Calculated properties

Q: What does DFT-PBEsol give for the step along [011] on the Al-ended (100) surface of RuAl (Pm-3m) (unreconstructed, one layer high, from the vicinal (5 -1 1) surface with terraces 10.5 Å wide, lowest-energy edge termination in PBEsol at midway chemical potentials, whose least coordinated atom is Al with 6 neighbours, stoichiometric, for the Al atom with 13 neighbours within 3.09 Å)?
A: The z − z_bulk (z along the outward normal of the vicinal surface) is -0.07 Å and the average relative bond-length change Δd/d_bulk is -1.2 %.

Q: What does DFT-PBEsol give for the step along [001] on the (110) surface of Cu (Fm-3m) (unreconstructed, one layer high, from the vicinal (210) surface with terraces 3.8 Å wide, for the Cu atom with 6 neighbours within 3.03 Å)?
A: The z − z_bulk (z along the outward normal of the vicinal surface) is -0.14 Å, the average relative bond-length change Δd/d_bulk is -2.8 % and the centre of the occupied d band (ε_d − E_F) is -2.29 eV.